First-principles data

r²SCAN+rVV10 predicts that a tetragonal ZnSiAs2(100)/tetragonal InGaP2(001) [zincblende (100)] heterostructure, lattice match 4 (remark: not checked against measurements) has a VBO (film relative to the substrate) of 0.24 eV and a CBO (film relative to the substrate) of 0.18 eV.

r²SCAN+rVV10 with HSE06 band edges predicts that a ferroelectric orthorhombic HfO2(100)/rhombohedral AlF3(01-12) heterostructure has a VBO (film relative to the substrate) of 3.16 eV and a CBO (film relative to the substrate) of -1.54 eV.

r²SCAN+rVV10 with HSE06 band edges predicts that an orthorhombic Ag2BaSnSe4(001)/orthorhombic ScAlN2(110) [wurtzite (10-10)] heterostructure has a VBO (film relative to the substrate) of 1.40 eV and a CBO (film relative to the substrate) of -1.94 eV.

r²SCAN+rVV10 with dielectric-dependent hybrid r²SCAN band edges predicts that a tetragonal AgAlSe2(110)/cubic AlAs(110) heterostructure (remark: this method missed its lab check) has a VBO (film relative to the substrate) of -0.61 eV and a CBO (film relative to the substrate) of -0.07 eV.

r²SCAN+rVV10 with HSE06 band edges gives a bixbyite Lu2O3(110)/cubic Y2O3(110) heterostructure a VBO (film relative to the substrate) of 0.20 eV and a CBO (film relative to the substrate) of 0.24 eV.

r²SCAN+rVV10 with HSE06 band edges gives an orthorhombic Rh2O3(010)/bixbyite Gd2O3(110) heterostructure (remark: 4f levels left out) a VBO (film relative to the substrate) of 0.67 eV and a CBO (film relative to the substrate) of -2.16 eV.

r²SCAN+rVV10 with HSE06 band edges gives a tetragonal InGaAs2(100) [zincblende (110)]/tetragonal Rb2CaH4(001) heterostructure a VBO (film relative to the substrate) of 2.15 eV and a CBO (film relative to the substrate) of -1.71 eV.

r²SCAN+rVV10 with HSE06 band edges gives P3221 SiO2(01-11) on P63mc CdS(11-20) a VBO (film relative to the substrate) of -2.11 eV and a CBO (film relative to the substrate) of 3.56 eV.

r²SCAN+rVV10 with HSE06 band edges gives a sulvanite-type Cu3VSe4(110)/tetragonal CdZnTe2(100) [zincblende (110)] heterostructure a VBO (film relative to the substrate) of -0.05 eV and a CBO (film relative to the substrate) of 0.11 eV.

r²SCAN+rVV10 with HSE06 band edges predicts that a cubic Rb2S(111)/orthorhombic AlInN2(010) [wurtzite (10-10)] heterostructure has a VBO (film relative to the substrate) of 1.05 eV and a CBO (film relative to the substrate) of 1.50 eV.

r²SCAN+rVV10 with dielectric-dependent hybrid r²SCAN band edges gives a tetragonal CuInSe2(110)/tetragonal ZnSnP2(110) heterostructure (remark: not checked against measurements) a VBO (film relative to the substrate) of 0.08 eV and a CBO (film relative to the substrate) of -0.93 eV.

r²SCAN+rVV10 with HSE06 band edges gives a tetragonal SrWO4(001)/tetragonal AlInP2(001) [zincblende (100)] heterostructure a VBO (film relative to the substrate) of -3.72 eV and a CBO (film relative to the substrate) of 0.04 eV.

r²SCAN+rVV10 with HSE06 band edges gives a tetragonal TeO2(101)/B1 CdO(100) heterostructure a VBO (film relative to the substrate) of -0.80 eV and a CBO (film relative to the substrate) of 2.44 eV.

r²SCAN+rVV10 with HSE06 band edges gives a cubic AlAs(110)/rhombohedral BiFeO3(11-20) heterostructure a VBO (film relative to the substrate) of 1.90 eV and a CBO (film relative to the substrate) of 0.50 eV.

r²SCAN+rVV10 with HSE06 band edges predicts that a cubic GaSb(110)/chalcopyrite CuAlTe2(110) heterostructure has a VBO (film relative to the substrate) of 0.76 eV.

r²SCAN+rVV10 predicts that P-4m2 InGaAs2(100) [zincblende (110)] on I-42d CuInSe2(110) (remark: not checked against measurements) has a VBO (film relative to the substrate) of -0.05 eV and a CBO (film relative to the substrate) of 0.17 eV.